Compound & System & Method & Remark & ⁶⁷Zn quadrupole coupling C_Q (eQV_zz/h) [MHz] \\
\hline
amorphous InGaZnO_x (In/Ga/Zn molar ratio 2/1/1) & Zn atom (bonded to 4 O at 1.95 to 2.26 Å), undefected host, quenched structure no. 3 & HSE06 on r2SCAN geometries & such values missed their lab check; a learned potential made the glass & 23.0 \\